crystal & symmetry & case & method & remark & result \\
\hline
Au₄CuGa & Cmmm & - & DFT (r2SCAN) & - & lattice parameter a 4.206 angstrom; b lattice parameter 10.92 angstrom; lattice constant c 4.211 angstrom; crystal density 15.82 g/cm^3; average distance from each atom to its closest neighbor 2.695 angstrom; minimum nearest-neighbour distance 2.692 angstrom \\
Bi₂O₂Se (bismuth oxyselenide) & I4/mmm & Si-for-Se substitution, 1 out of 5 & LAK & doubtful: differences from other cells or methods may come from unequal k-meshes, smearings or other settings & largest local magnetic moment (spin contribution) 0.375 μ_B \\
RuCuZn2 & C2/m & neutral Ru vacancy, 36-atom cell, from the pure elements & r2SCAN+rVV10 & doubtful: it includes the strain energy of another functional's geometry & E_f 1.17 eV \\
Heusler HfNi₂Al & Fm3̄m & (110) slab, thickness t = 8.5 Å & hybrid DFT (HSE06) & doubtful: it includes the strain energy of another functional's geometry & γ_surf 1.79 J/m^2 \\
LiTiTe₂ & P3̄m1 & (112̄0) slab, thickness t = 9.7 Å & PBEsol+DMFT & - & highest long-lived on-site d-electron moment in the paramagnetic (PM) phase 0.831 μ_B; maximum short-time (τ = 0) d-shell moment 1.704 μ_B; quasiparticle mass enhancement 1/Z 1.653 \\
Ir₃Rh₃Pt & R3̄ & (101̄1) slab, thickness t = 11.2 Å & hybrid DFT (HSE06) & doubtful: it includes the strain energy of another functional's geometry & γ_surf 2.78 J/m^2 \\
Ag₅AuO₄ & C2/m & - & DFT (r2SCAN) & - & density of electronic states g(E) within roughly 0.4 eV on either side of the Fermi level 0.512 states/eV per atom; mixing energy relative to Ag₃O₂ and Au₃O₂ in the R3̄m structure -14.06 meV atom⁻¹ \\
Mg3Hf3Zr & P63/m & (0001) surface, 9.9 Å film & hybrid DFT (HSE06) & doubtful: it includes the strain energy of another functional's geometry & γ_surf 1.37 J/m^2 \\
GaTeSiAs & P3m1 & freestanding sheet, 4 monolayers & optB86b-vdW & doubtful & E_vac − E_CBM 5.10 eV \\
Ca₂Y₂Au₃ & R3̄m & neutral Ca vacancy defect, supercell size: 28 atoms, reference: pure elements & DFT (r2SCAN) & - & E_f 1.93 eV \\
ordered Sn₀.₅Ge₀.₂₅Si₀.₂₅O₂ & Imm2 & neutral F interstitial defect, supercell size: 36 atoms, reference: pure elements & DFT (r2SCAN) & - & E_f 1.44 eV \\
Cs₂TeO₄ (cesium tellurate) & I4/mmm & - & MACE-MPA-0 (machine-learned potential) & - & volume 20.2 Å³ per atom \\
MoPt₂Si₃ & Pmc2₁ & - & hybrid DFT (HSE06) & - & density of electronic states g(E) within roughly 0.4 eV on either side of the Fermi level 0.161 states/eV per atom \\
CaMgP & I4/mmm & - & DFT (PBEsol) & without LO-TO splitting & ω_max(Γ) 308 cm⁻¹ \\
Ba₂Ag₃GaAl₄ & P4̄m2 & Cu-for-Ag substitution (5-fold site), x_Cu = 16.7% & r2SCAN+D3(BJ)+SOC & doubtful: the cells may differ in a second way, such as a distortion that only some of them made, so their differences needn't come from the stated change & density of electronic states g(E) within roughly 0.4 eV on either side of the Fermi level 0.521 states/eV per atom \\
HfTe₂ (hafnium ditelluride) & P6₃mc & Sc-for-Hf substitution, 1 out of 8 & mBEEF & doubtful: it includes the strain energy of another functional's geometry & substitution energy -0.65 eV \\
RuRh₄ & I4/m & (001) slab, thickness t = 5.7 Å & DFT-LDA & doubtful: it includes the strain energy of another functional's geometry & γ_surf 3.15 J/m^2 \\
La₃ScO₆ & Cmc2₁ & N-for-O substitution (site 1 of 4), 1 out of 24 & hybrid DFT (HSE06) & - & lattice parameter a 9.406 angstrom; b lattice parameter 11.88 angstrom; lattice constant c 5.831 angstrom; average distance from the impurity site to its closest neighbour 2.116 angstrom; relative change in volume per atom 0.570 % \\
W₇Ag & Cmmm & (010) slab, thickness t = 11.1 Å & DFT (r2SCAN) & - & γ_surf 3.07 J/m^2 \\
Ti₂WCuAl₈ & Amm2 & Hg-for-Al substitution (next to 6 Al, 2 Cu, 2 Ti and 2 W), 1 out of 24 & DFT (r2SCAN) & - & lattice parameter a 8.049 angstrom; b lattice parameter 3.876 angstrom; lattice constant c 11.76 angstrom; average of the 12 shortest interatomic distances from the doping site 2.818 angstrom; relative change in volume per atom 0.979 % \\
Sc₄As₃Se & Pm3̄m & Br-for-Se substitution, 1 out of 4 & SCAN & doubtful: it includes the strain energy of another functional's geometry & substitution energy 1.27 eV \\
Tm2Pd2In & P4/mbm & - & hybrid DFT (HSE06) & - & density of electronic states g(E) within roughly 0.2 eV on either side of the Fermi level 0.491 states/eV per atom; spin polarization near the Fermi level 3.45 %; largest local magnetic moment (spin contribution) 2.004 μ_B \\
K₂YO₆I & Fm3̄m & - & DFT (r2SCAN) & - & electron effective mass m* 0.55 m_e \\
Sr₂InSbO₆ & C2/m & neutral Sr vacancy defect, 30 atoms per supercell & optPBE-vdW & - & net μ_spin per cell 1.991 μ_B; largest local magnetic moment (spin contribution) 0.248 μ_B \\